hexagonal Sc2Mn12GaGe11 (P-6m2, No. 187) was studied in r²SCAN, where its mean atoms-in-molecules (AIM) charge on Sc equals 1.56 e, its mean atoms-in-molecules (AIM) charge on Mn equals 0.25 e, its mean atoms-in-molecules (AIM) charge on Ga equals 0.01 e and its mean atoms-in-molecules (AIM) charge on Ge equals -0.56 e.
Within r²SCAN, monoclinic Cs3In3(PO4)4 (C2/c, No. 15) is found to have a mean atoms-in-molecules (AIM) charge on Cs of 0.90 e, a mean atoms-in-molecules (AIM) charge on In of 2.10 e, a mean atoms-in-molecules (AIM) charge on P of 3.87 e and a mean atoms-in-molecules (AIM) charge on O of -1.53 e.
orthorhombic Sr2PbNiO5 (Cmc2_1, No. 36) was studied in r2SCAN+U, where its mean atoms-in-molecules (AIM) charge on Sr equals 1.59 e, its mean atoms-in-molecules (AIM) charge on Pb equals 1.98 e, its mean atoms-in-molecules (AIM) charge on Ni equals 1.23 e and its mean atoms-in-molecules (AIM) charge on O equals -1.28 e.
monoclinic Na3NpS4 (P2/c, No. 13) was studied in r²SCAN, where its mean atoms-in-molecules (AIM) charge on Na equals 0.86 e, its mean atoms-in-molecules (AIM) charge on Np equals 2.03 e and its mean atoms-in-molecules (AIM) charge on S equals -1.15 e.
Within r²SCAN, Heusler Cu2TiAl is found to have a mean atoms-in-molecules (AIM) charge on Cu of -1.31 e, a mean atoms-in-molecules (AIM) charge on Ti of 1.34 e and a mean atoms-in-molecules (AIM) charge on Al of 1.28 e.
Within r²SCAN, melilite-type Ca2ZnSi2O7 is found to have a mean atoms-in-molecules (AIM) charge on Ca of 1.66 e, a mean atoms-in-molecules (AIM) charge on Zn of 1.35 e, a mean atoms-in-molecules (AIM) charge on Si of 3.30 e and a mean atoms-in-molecules (AIM) charge on O of -1.61 e.
monoclinic V3Pd7 (C2/m, No. 12) was studied in r²SCAN, where its mean atoms-in-molecules (AIM) charge on V equals 1.18 e and its mean atoms-in-molecules (AIM) charge on Pd equals -0.51 e.
YGa2 (P6/mmm) was studied in r²SCAN, where its mean atoms-in-molecules (AIM) charge on Y equals 1.65 e and its mean atoms-in-molecules (AIM) charge on Ga equals -0.82 e.
orthorhombic Hf5Ni2Pt (Ibam, No. 72) was studied in r²SCAN, where its mean atoms-in-molecules (AIM) charge on Hf equals 1.27 e, its mean atoms-in-molecules (AIM) charge on Ni equals -1.74 e and its mean atoms-in-molecules (AIM) charge on Pt equals -2.87 e.
orthorhombic Ni2BiS (Pmma, No. 51) was studied in r2SCAN+rVV10, where its mean atoms-in-molecules (AIM) charge on Ni equals 0.11 e, its mean atoms-in-molecules (AIM) charge on Bi equals 0.51 e and its mean atoms-in-molecules (AIM) charge on S equals -0.72 e.
rhombohedral sodium orthotellurate (Na6TeO6) (R-3, No. 148) was studied in r²SCAN, where its mean atoms-in-molecules (AIM) charge on Na equals 0.86 e, its mean atoms-in-molecules (AIM) charge on Te equals 3.29 e and its mean atoms-in-molecules (AIM) charge on O equals -1.41 e.
CmBS3 (Pna21) was studied in r²SCAN, where its ⟨q_Bader⟩(Cm) equals 1.92 e, its mean atoms-in-molecules (AIM) charge on B equals 1.77 e and its mean atoms-in-molecules (AIM) charge on S equals -1.23 e.
Within r2SCAN+rVV10, antiperovskite La3InN (Pm-3m) is found to have a mean atoms-in-molecules (AIM) charge on La of 1.26 e, a mean atoms-in-molecules (AIM) charge on In of -1.93 e and a mean atoms-in-molecules (AIM) charge on N of -1.86 e.
Within r²SCAN, tetragonal Co2MnGe (P4/mmm, No. 123) is found to have a mean atoms-in-molecules (AIM) charge on Co of -0.28 e, a mean atoms-in-molecules (AIM) charge on Mn of 0.57 e and a mean atoms-in-molecules (AIM) charge on Ge of -0.02 e.
monoclinic In2GeI8 (C2/m, No. 12) was studied in r2SCAN+rVV10, where its mean atoms-in-molecules (AIM) charge on In equals 1.14 e, its mean atoms-in-molecules (AIM) charge on Ge equals 0.76 e and its mean atoms-in-molecules (AIM) charge on I equals -0.38 e.
Within r²SCAN, monoclinic Ba4GeBi (C2/c, No. 15) is found to have a mean atoms-in-molecules (AIM) charge on Ba of 0.98 e, a mean atoms-in-molecules (AIM) charge on Ge of -1.95 e and a mean atoms-in-molecules (AIM) charge on Bi of -1.96 e.